amorphous MoO3 with 4.1 × 10¹⁴ OH/cm² (model of Mo native oxide), reaction Ru(tmm)(CO)3 → Ru(tmm)(CO)2* + CO (Ru(tmm)(CO)3 = tricarbonyl(trimethylenemethane)ruthenium), 1.46 nm² supercell / optB88-vdW//r2SCAN+rVV10 (remark: not checked against measurements; one patch of a glass that a learned potential made) / E(adsorbed products) − E(separated reactants) -0.10 eV / ΔE_rxn (separated reactants → separated products) 0.12 eV
amorphous HfO2 with 6.7 OH per nm², tris(cyclopentadienyl)lanthanum adsorbed on a full inhibitor layer of (dimethylamino)trimethylsilane (bound by SiMe3(NMe2) + H* → SiC3H9* + C2H7N; 2.5 per nm²), 1.19 nm² cell, gas at 10 Pa / transition-state theory on optB88-vdW//r2SCAN+rVV10 (remark: not checked against measurements; one patch of a glass that a learned potential made; with estimated vibrations) / log10 θ_mol,eq (fractional, non-reactive) at 250 °C -1.4
disordered RuO2 layer on Ru(0001), with 3.8 OH per nm² (a model of ruthenium's native oxide), reaction O-H* + HfCp(OMe)3 → O-Hf(C5H5)(OMe)2* + MeOH (HfCp(OMe)3 = (cyclopentadienyl)trimethoxohafnium), 1.57 nm² supercell / rev-vdW-DF2//r2SCAN+rVV10 (remark: not checked against measurements; a structure isn't fully relaxed; its electronic state is in doubt; one patch of a glass that a learned potential made; the path is probably at a poor site) / E(adsorbed products) − E(separated reactants) -1.42 eV / desorption energy of the gaseous by-product 0.99 eV
amorphous Al2O3 film surface with an areal OH density of 7.2/nm², reaction [C5H7O2]* + MoO2Cl2 → Cl* + [C5H7O2]MoO2Cl* at a full inhibitor layer of acetylacetone (enol) (bound by Hacac + OH* → C5H7O2* + H2O; 3.6 per nm²), less one molecule per cell,, 1.11 nm² supercell, gas pressure 10 Pa / transition-state theory on HSE06-D3(BJ)//r2SCAN+rVV10 (remark: not checked against measurements; a surface atom is drawn up, over an unknown barrier; from a constrained structure, not a true saddle; one patch of a glass that a learned potential made; the product can fall back, so it assumes a further step that takes 1 s; the slab has a lower form; the top may be a constrained point on the way into the layer; with estimated vibrations) / log₁₀ of the net reaction rate per surface site (s⁻¹) at 550 °C, side reactions ignored -12.7
amorphous SiO2 film surface with an areal OH density of 4.1/nm², reaction CoCp(CO)2 → Co(C5H5)(CO)* + CO (CoCp(CO)2 = dicarbonyl(cyclopentadienyl)cobalt) at a full inhibitor layer of bis(dimethylamino)dimethylsilane (bound by SiMe2(NMe2)2 + H* → SiC4H12N* + C2H7N; 2.1 per nm²), 1.45 nm² supercell / optB88-vdW//r2SCAN+rVV10 (remark: not checked against measurements; one patch of a glass that a learned potential made; the slab has a lower form) / E(adsorbed products) − E(separated reactants) 1.23 eV / ΔE_rxn (separated reactants → separated products) 1.47 eV
bare Ir(111), reaction [C5H14NSi]* + HfCl4 → Cl* + [C5H14NSi]HfCl3* at a full inhibitor layer of (dimethylamino)trimethylsilane (bound by SiMe3(NMe2) → SiC5H14N* + ½ H2; 1.9 per nm²), 1.59 nm² cell, gas at 10 Pa / transition-state theory on optB88-vdW//r2SCAN+rVV10 (remark: not checked against measurements; a higher saddle may lie on the way; an unconfirmed saddle; with estimated vibrations) / Arrhenius activation energy of the surface reaction starting from the adsorbed state at 250 °C 0.40 eV
W(110) (clean surface), reaction HfCp2Me2 → Hf(C5H5)2Me* + Me* (HfCp2Me2 = bis(cyclopentadienyl)dimethylhafnium) at a full inhibitor layer of butanethiol (bound by BuSH → C4H9S* + ½ H2; 6.1 per nm²), 1.48 nm² supercell, gas pressure 10 Pa / transition-state theory on optB88-vdW//r2SCAN+rVV10 (remark: not checked against measurements; a surface atom is drawn up, over an unknown barrier; from a constrained structure, not a true saddle; with estimated vibrations) / lg(k/s⁻¹) for the reaction starting from the adsorbed state, 250 °C -68.7
bare Ru(0001), reaction [C2H3O2]* + CoCp(CO)2 → [C2H3O2]Co(C5H5)(CO)* + CO (CoCp(CO)2 = dicarbonyl(cyclopentadienyl)cobalt) at a full inhibitor layer of acetic acid (bound by AcOH → C2H3O2* + ½ H2; 7.6 per nm²), 1.57 nm² cell, gas at 10 Pa / transition-state theory on r2SCAN+rVV10 (remark: not checked against measurements; its electronic state is in doubt; with estimated vibrations) / log₁₀ of the net reaction rate per surface site (s⁻¹) at 150 °C, side reactions ignored -25.1 / log₁₀ of the net reaction rate per surface site (s⁻¹) at 250 °C, side reactions ignored -20.6 / log₁₀ of the net reaction rate per surface site (s⁻¹) at 350 °C, side reactions ignored -17.5
Si(110), with one H on each top Si atom, reaction Si3H8 → SiH(SiH3)2* + H* (opening one of the surface's Si-Si bonds), 1.25 nm² cell, gas at 10 Pa / transition-state theory on r2SCAN+rVV10 (remark: this method missed its lab check on sticking probabilities; the product can fall back, so it assumes a further step that takes 1 s; with estimated vibrations) / log₁₀ of the net reaction rate per surface site (s⁻¹) at 150 °C, side reactions ignored -26.1 / log₁₀ of the net reaction rate per surface site (s⁻¹) at 250 °C, side reactions ignored -21.3 / log₁₀ of the net reaction rate per surface site (s⁻¹) at 350 °C, side reactions ignored -19.3 / log₁₀ of the net reaction rate per surface site (s⁻¹) at 450 °C, side reactions ignored -18.4
clean TiN(100), bis(ethylcyclopentadienyl)ruthenium adsorbed on a full inhibitor layer of p-toluidine (bound by toluidine → C7H8N* + ½ H2; 5.6 per nm²), less one molecule per cell,, 1.78 nm² supercell / r2SCAN+rVV10 / d(H_mol···C_inh), shortest 2.58 Å / height of the precursor's Ru relative to the undisturbed layer's topmost non-H atom 2.9 Å / Bader charge of the adsorbate 0.01 e
Pt(111) (clean surface), reaction MoO2Cl2 → MoO2Cl* + Cl* at a full inhibitor layer of butylphosphonic acid (bound by BuPO3H2 → PC4H10O3* + ½ H2; 4.8 per nm²), 1.67 nm² supercell, gas pressure 10 Pa / transition-state theory on optB88-vdW//r2SCAN+rVV10 (remark: not checked against measurements; from a constrained structure, not a true saddle; the product can fall back, so it assumes a further step that takes 1 s; the top may be a constrained point on the way into the layer; with estimated vibrations) / log₁₀ of the net reaction rate per surface site (s⁻¹) at 250 °C, side reactions ignored -16.5 / log₁₀ of the net reaction rate per surface site (s⁻¹) at 400 °C, side reactions ignored -15.8 / log₁₀ of the net reaction rate per surface site (s⁻¹) at 550 °C, side reactions ignored -15.2
(0001) surface of β-Si3N4 bearing 6.0 Si-H bonds and 6.0 NH groups per square nanometer, reaction Si-H* + HfCp(NMe2)3 → Si-Hf(C5H5)(NMe2)2* + HNMe2 (HfCp(NMe2)3 = (cyclopentadienyl)tris(dimethylamido)hafnium), 1.50 nm² supercell / rev-vdW-DF2//r2SCAN+rVV10 (remark: not checked against measurements; the gaseous product is hardly bound there) / E(adsorbed products) − E(separated reactants) 0.93 eV
distorted cubic TaN(100), bare, reaction hexyne → C6H9* + H* (by C-H scission, on the surface's metal atoms; hexyne = 3-hexyne), 1.54 nm² supercell, gas pressure 10 Pa / transition-state theory on rev-vdW-DF2//r2SCAN+rVV10 (remark: this method missed its lab check on sticking probabilities; a structure isn't fully relaxed; assumes that the H is carried off; its electronic state is in doubt; the ideal slab's distortion is peculiar to this cell) / log₁₀ of the net reaction rate per surface site (s⁻¹) at 150 °C, side reactions ignored -0.3 / log₁₀ of the net reaction rate per surface site (s⁻¹) at 250 °C, side reactions ignored 2.0 / log₁₀ of the net reaction rate per surface site (s⁻¹) at 350 °C, side reactions ignored 3.5 / log₁₀ of the net reaction rate per surface site (s⁻¹) at 450 °C, side reactions ignored 4.1
Cu(111) (clean surface), HfCl4 adsorbed on a full inhibitor layer of butanoic acid (bound by nPrCOOH → C4H7O2* + ½ H2; 6.1 per nm²), less one molecule per cell,, 1.48 nm² supercell / r2SCAN+rVV10 (remark: it binds more strongly between the inhibitors) / d(Hf_mol···H_inh), shortest 2.93 Å / height of the precursor's Hf relative to the undisturbed layer's topmost non-H atom 2.7 Å / Bader charge of the adsorbate 0.00 e
bare Mo(110), MoO2Cl2 adsorbed on a full inhibitor layer of pinacolborane (bound by HBpin → BC6H12O2* + ½ H2; 2.6 per nm²), less one molecule per cell,, 1.54 nm² cell / optB88-vdW//r2SCAN+rVV10 (remark: not checked against measurements) / ΔE_ads for the molecularly adsorbed state (negative = stable) -5.29 eV
amorphous WO3 with 4.1 OH per nm² (a model of tungsten's native oxide), reaction Ru(tmm)(CO)3 → Ru(tmm)(CO)2* + CO (Ru(tmm)(CO)3 = tricarbonyl(trimethylenemethane)ruthenium) at a full inhibitor layer of 3-hexyne (bound by hexyne + H* → C6H11*; 2.7 per nm²), 1.46 nm² cell, gas at 10 Pa / transition-state theory on HSE06-D3(BJ)//r2SCAN+rVV10 (remark: not checked against measurements; from a constrained structure, not a true saddle; one patch of a glass that a learned potential made; with estimated vibrations) / log₁₀ of the net reaction rate per surface site (s⁻¹) at 150 °C, side reactions ignored -22.9 / log₁₀ of the net reaction rate per surface site (s⁻¹) at 250 °C, side reactions ignored -18.6 / log₁₀ of the net reaction rate per surface site (s⁻¹) at 350 °C, side reactions ignored -15.7